Simulation summary

formula, case, functional, remark, nearest-neighbor distance from the molecule's H to surface Ru [angstrom], relative lengthening of the adsorbate's most stretched H-H bond on adsorption [%], net Bader charge of the adsorbed molecule [e]
clean (0001) surface of ruthenium, "H2 adsorbed on a full inhibitor layer of pivalic acid (bound by tBuCOOH → C5H9O2* + ½ H2; 3.8 per nm²), 1.57 nm² cell", r2SCAN+rVV10, a bond of the adsorbed molecule is much longer than in the gas, 1.73, 20, -0.03